Computed values

Within MACE-MPA-0 (machine-learned potential), Ga₂In₄As₃P₃ (space group No. 1) is found to have a shear modulus (Hill average) of 27.69 GPa, a Young's modulus (Hill average) of 72.32 GPa, a highest zone-centre vibration of the computed cell of 319.8 cm⁻¹, an energy of mixing from In2GaP3 and In2GaAs3 in the Imm2 structure of -0.537 meV/atom, a Poisson's ratio (Hill average) of 0.306 and a Vickers hardness (empirical estimate) of 4.180 GPa. Within r2SCAN, the (110) surface of NbP (space group I41md) (8.2 Å film) is found to have an ionization potential of 4.00 eV.